Simulation summary

1. free-standing (-101) slab of monoclinic (P21/c) Hf₀.₅Zr₀.₅O₂ with 4 cation layers, plane-by-plane Hf/Zr ordering, uncovered surfaces: HSE06 on r2SCAN+rVV10 geometries (remark: not checked against measurements; the film left that phase as it relaxed, and what it became depends on the search) surface excess energy per unit area relative to the parent crystal, averaged over both sides 1.317 J/m², total energy relative to the bulk m-phase (P21/c) 719.9 meV per cation, abs. face-to-face vacuum-level offset 0.00 eV
2. vacuum-separated ZrO₂ (001) slab containing 6 cation planes and constructed from the non-centrosymmetric orthorhombic structure (space group Pca2_1), polar axis ∥ c, biaxial strain ε = -1.5%, uncapped, P+ and P− faces as in the as-cut film: PBEsol on r2SCAN+rVV10 geometries (remark: not checked against measurements; the film left that phase as it relaxed, and what it became depends on the search) surface excess energy per unit area, averaged over both sides and referenced to the equally strained crystal 1.481 J/m², E − E_bulk(monoclinic P21/c, unstrained) 465.7 meV per cation, vacuum level offset ΔE_vac (positive polar face minus negative polar face) 0.00 eV
3. a free-standing (111) film of 5 cation layers cut from polar orthorhombic (Pca21) HfO2, polar axis c, with 5 H2O taken up on each face per 45 Å² cell: r2SCAN+rVV10 (remark: not checked against measurements; includes the effect of the field from its faces' net charge) slab energy in excess of the bulk crystal and free H₂O at 0 K, divided by the total area of both surfaces -0.401 J/m², relative energy (references: bulk monoclinic P21/c and free H₂O, 0 K) -67.6 meV per cation